Simulation summary

## cubic purple plague [Fm-3m, cubic], He bound to the Au vacancy, He coordinated by 8 Al and 5 Au
r2SCAN results
Bader charge on He: -0.12 e
V_Bader(He): 5.6 Å^3

## orthorhombic molybdenum mononitride [Pnma, orthorhombic], He in an interstitial position, lowest-energy site, He coordinated by 4 N and 3 Mo
r2SCAN results
Bader charge on He: -0.09 e
V_Bader(He): 3.0 Å^3

## cubic tungsten mononitride [Pm-3m, cubic], He hopping between interstitial positions, highest saddle point for 3D diffusion, He coordinated by 6 N, host N displaced from lattice sites
r2SCAN results
Bader charge on He: -0.06 e
V_Bader(He): 4.7 Å^3

## cubic platinum [Fm-3m, cubic], He in an interstitial position, competing low-energy geometry, He–Pt coordination number 6, d(He–nearest ideal Pt site) = 1.97 Å
r2SCAN results
remark: run without spin, though r2SCAN would give the crystal moments
Bader charge on He: -0.10 e
V_Bader(He): 3.3 Å^3